Simulation summary

formula & space group & case & theory & remark & result \\
\hline
4H-carborundum & P6$_3$mc & vacancy–titanium complex (V$_{Si}$–Ti$_{Si}$), hexagonal and quasi-cubic Si sites, net spin 2 μB at charge 0 and 3 μB at charge -1, metastable configuration at charge 0 & r²SCAN + one-dimensional multiphonon theory with HSE06 coupling & the same atoms are lower as another defect; may be a broken-symmetry spin state; the spin is unsure; the pair isn't bound at some charges; other routes probably dominate; such values missed their lab check badly, and real capture can be far faster & direct NMP hole capture cross section, 300 K, charge state -1 1.5e-16 cm² \\
monoclinic gallia & - & substitutional osmium on the gallium site (Os$_{Ga}$), gallium site having 6 oxygen neighbours, mean distance 2.00 Å, excess of spin-up over spin-down worth 3 μB at charge +2 and 2 μB at charge +1 & HSE06 + one-dimensional multiphonon theory & the host also self-traps holes; the repulsion is overstated; such values missed their lab check badly, and real capture can be far faster & direct NMP hole capture cross section, 300 K, charge state +1 3.8e-24 cm²; direct NMP hole capture cross section, 450 K, charge state +1 5e-23 cm²; hole capture coefficient C$_p$ at 300 K by direct multiphonon capture, initial charge state +1 2.3e-17 cm³/s; E$_a$ of the hole-capture cross-section σ$_p$(T) around 300 K (initial charge state q = +1) 0.16 eV \\
cassiterite (stannic oxide) & - & interstitial oxygen (O$_{i}$), total magnetic moment 1 μB for q = +1 and 0 μB for q = 0 & HISS + one-dimensional multiphonon theory with HSE06 coupling & other routes probably dominate; such values missed their lab check badly, and real capture can be far faster & direct NMP hole capture cross section, 300 K, charge state 0 8.5e-19 cm² \\
gallium(III) nitride & - & vacancy–beryllium complex (V$_{Ga}$–Be$_{Ga}$), total magnetic moment 2 μB for q = -2 and 1 μB for q = -3 & HISS + one-dimensional multiphonon theory with HSE06 coupling & the pair isn't bound at some charges; from an extrapolated curve; other routes probably dominate; such values missed their lab check badly, and real capture can be far faster & direct NMP hole capture cross section, 300 K, charge state -3 7.3e-24 cm² \\
alpha-quartz silicon dioxide & P3$_2$21 & vacancy–magnesium complex (V$_{O}$–Mg$_{Si}$), M$_{tot}$ = 0 μ_B at q = 0, M$_{tot}$ = 1 μ_B at q = -1, metastable state at q = -1 & DD-r²SCAN + one-dimensional multiphonon theory with HSE06 coupling & one vibration describes it poorly; from an extrapolated curve; such values missed their lab check badly, and real capture can be far faster & electron capture cross section by direct multiphonon emission at 300 K for the defect in charge state 0 4.7e-16 cm² \\
magnesia & - & substitutional palladium on the magnesium site (Pd$_{Mg}$), total magnetic moment 1 μB for q = +1 and 2 μB for q = 0 & HSE06 + one-dimensional multiphonon theory & from an extrapolated curve; other routes probably dominate; such values missed their lab check badly, and real capture can be far faster & direct NMP hole capture cross section, 300 K, charge state 0 1.7e-20 cm²; direct NMP hole capture cross section, 150 K, charge state 0 2e-20 cm²; direct NMP hole capture cross section, 450 K, charge state 0 2e-20 cm²; hole capture coefficient C$_p$ at 300 K by direct multiphonon capture, initial charge state 0 1.4e-13 cm³/s; E$_a$ of the hole-capture cross-section σ$_p$(T) around 300 K (initial charge state q = 0) 0.00 eV \\
alpha-Al2O3 & R-3c & C on O's site next to interstitial H, net spin 1 μB at charge 0 and 0 μB at charge -1 & HSE06 + one-dimensional multiphonon theory & other routes probably dominate; depends on where the coupling is taken; such values missed their lab check badly, and real capture can be far faster & direct NMP hole capture cross section, 300 K, charge state -1 2e-20 cm²; direct NMP hole capture cross section, 150 K, charge state -1 2.5e-20 cm²; direct NMP hole capture cross section, 450 K, charge state -1 3.5e-20 cm²; hole capture coefficient C$_p$ at 300 K by direct multiphonon capture, initial charge state -1 1.6e-13 cm³/s; E$_a$ of the hole-capture cross-section σ$_p$(T) around 300 K (initial charge state q = -1) 0.02 eV \\
monoclinic indium gallium zinc oxide & P2/m & fluorine–aluminum complex (F$_{i}$–Al$_{Ga}$), ordered cation arrangement, net magnetization 1 μB (q = 0), 0 μB (q = -1) & DD-r²SCAN + one-dimensional multiphonon theory with HSE06 coupling & the carrier changes its orbital on the way; depends on where the coupling is taken; such values missed their lab check badly, and real capture can be far faster & electron capture cross section by direct multiphonon emission at 300 K for the defect in charge state 0 1.9e-18 cm² \\
β-trisilicon tetranitride & - & oxygen–boron complex (O$_{N}$–B$_{Si}$), nitrogen site having 3 silicon neighbours, mean distance 1.73 Å, excess of spin-up over spin-down worth 0 μB at charge 0 and 1 μB at charge -1 & r²SCAN + one-dimensional multiphonon theory with HSE06 coupling & one charge is never the lowest (negative U); such values missed their lab check badly, and real capture can be far faster & electron capture cross section by direct multiphonon emission at 300 K for the defect in charge state 0 2.7e-17 cm² \\
monoclinic ZrO2 & P21/c & Y on Zr's site, net spin 1 μB at charge 0 and 0 μB at charge -1 & HISS + one-dimensional multiphonon theory with HSE06 coupling & the same atoms are lower as another defect; the host also self-traps holes; from an extrapolated curve; near or past the s-wave limit, so it only shows fast capture; such values missed their lab check badly, and real capture can be far faster & direct NMP hole capture cross section, 300 K, charge state -1 1.1e-12 cm² \\
monoclinic hafnium dioxide & P2$_1$/c & vacancy–nitrogen complex (V$_{O}$–N$_{O}$), O sites with 4 Hf ligands, mean bond length 2.20 Å, and 3 Hf ligands, mean bond length 2.08 Å, net spin moment 1 μB when the charge is 0 and 0 μB when it is -1, metastable geometry at charge -1 & HSE06 + one-dimensional multiphonon theory & such values missed their lab check badly, and real capture can be far faster & electron capture cross section by direct multiphonon emission at 300 K for the defect in charge state 0 3.6e-16 cm²; electron capture cross section by direct multiphonon emission at 150 K for the defect in charge state 0 4.5e-16 cm²; electron capture cross section by direct multiphonon emission at 450 K for the defect in charge state 0 3e-16 cm²; direct multiphonon rate coefficient for electron capture at T = 300 K into the defect with initial charge q = 0 3.3e-09 cm³/s; E$_σ$ for electron capture near 300 K, initial charge state q = 0 -0.01 eV \\
diamond cubic Si & Fd-3m & Ge on Si's site next to interstitial Si, net spin 1 μB at charge +1 and 0 μB at charge 0, in a metastable form at charge +1 & DD-r²SCAN + one-dimensional multiphonon theory with HSE06 coupling & it has rearranged away from the named sites; one charge is never the lowest (negative U); one vibration describes it poorly; from an extrapolated curve; such values missed their lab check badly, and real capture can be far faster & direct NMP hole capture cross section, 300 K, charge state 0 3.9e-14 cm² \\
hafnon (hafnium orthosilicate) & - & substitutional copper on the hafnium site (Cu$_{Hf}$), total magnetic moment 3 μB for q = 0 and 2 μB for q = -1 & r²SCAN + one-dimensional multiphonon theory with HSE06 coupling & the same atoms are lower as another defect; the spin is unsure; from an extrapolated curve; near or past the s-wave limit, so it only shows fast capture; such values missed their lab check badly, and real capture can be far faster & direct NMP hole capture cross section, 300 K, charge state -1 3e-14 cm² \\
anatase TiO2 & I41/amd & Fe on Ti's site, net spin 3 μB at charge +1 and 4 μB at charge 0 & DD-r²SCAN + one-dimensional multiphonon theory with HSE06 coupling & the same atoms are lower as another defect; the host also self-traps holes; from an extrapolated curve; such values missed their lab check badly, and real capture can be far faster & direct NMP hole capture cross section, 300 K, charge state 0 9.1e-17 cm² \\
bixbyite indium sesquioxide & - & vacancy–magnesium complex (V$_{In}$–Mg$_{In}$), 6-fold O-coordinated In site (mean distance 2.18 Å) and 6-fold O-coordinated In site (mean distance 2.19 Å), total magnetic moment 3 μB for q = +1 and 2 μB for q = 0 & DD-r²SCAN + one-dimensional multiphonon theory with HSE06 coupling & the same atoms are lower as another defect; the carrier changes its orbital on the way; from an extrapolated curve; other routes probably dominate; such values missed their lab check badly, and real capture can be far faster & electron capture cross section by direct multiphonon emission at 300 K for the defect in charge state +1 1.9e-17 cm² \\
indium(III) phosphide & - & substitutional niobium on the indium site (Nb$_{In}$), total magnetic moment 1 μB for q = +1 and 2 μB for q = 0 & HSE06 + one-dimensional multiphonon theory & other routes probably dominate; depends on where the coupling is taken; such values missed their lab check badly, and real capture can be far faster & electron capture cross section by direct multiphonon emission at 300 K for the defect in charge state +1 1.4e-24 cm²; electron capture cross section by direct multiphonon emission at 450 K for the defect in charge state +1 2.4e-23 cm²; direct multiphonon rate coefficient for electron capture at T = 300 K into the defect with initial charge q = +1 5.9e-17 cm³/s \\